Simulation summary

Q: What does DFT (r2SCAN) give for Ru solute in AlMo<sub>3</sub> [Pm-3n, cubic] (rich limits from the elemental reference phases or the onset of spontaneous vacancy formation, neglecting secondary compound phases) (remark: this method missed its lab check; this route is in doubt)?
A: The equilibrium activation energy of diffusion by Mo vacancies, from its most stable site (Mo-rich) is 6.41 eV and the equilibrium activation energy of diffusion by Mo vacancies, from its most stable site (Al-rich) is 6.07 eV.

Q: What does RPBE on r2SCAN geometries give for Ga solute in Mo<sub>3</sub>Si [Pm-3n, cubic] (rich limits from the elemental reference phases or the onset of spontaneous vacancy formation, neglecting secondary compound phases) (remark: the same calculation in r2SCAN missed its lab check; this route is in doubt)?
A: The equilibrium activation energy of diffusion by Mo vacancies, from its most stable site (Mo-rich) is 6.00 eV and the equilibrium activation energy of diffusion by Mo vacancies, from its most stable site (Si-rich) is 3.97 eV.

Task: estimate the RPBE on r2SCAN geometries result for V solute in CMo<sub>2</sub> [Pbcn, orthorhombic] (rich limits from the elemental reference phases or the onset of spontaneous vacancy formation, neglecting secondary compound phases) (remark: the same calculation in r2SCAN missed its lab check; this route is in doubt).
Answer: equilibrium activation energy of diffusion by Mo vacancies, from its most stable site (Mo-rich) 4.99 eV and equilibrium activation energy of diffusion by Mo vacancies, from its most stable site (C-rich) 4.72 eV

Q: What does DFT (r2SCAN) give for V solute in CMo [P-6m2, hexagonal] (rich limits from the elemental reference phases or the onset of spontaneous vacancy formation, neglecting secondary compound phases) (remark: this method missed its lab check)?
A: The equilibrium activation energy of diffusion by Mo vacancies, from its most stable site (Mo-rich) is 8.72 eV and the equilibrium activation energy of diffusion by Mo vacancies, from its most stable site (C-rich) is 8.29 eV.

Q: What does PBEsol on r2SCAN geometries give for dissolved Ga in MoN [Pnma] (rich limits set by the pure elements or spontaneous vacancies, ignoring other compounds) (remark: the same calculation in r2SCAN missed its lab check; the perfect host can distort, which makes this less sure; this route is in doubt)?
A: The equilibrium activation energy of diffusion by Mo vacancies, from its most stable site (Mo-rich) is 3.96 eV and the equilibrium activation energy of diffusion by Mo vacancies, from its most stable site (N-rich) is 2.89 eV.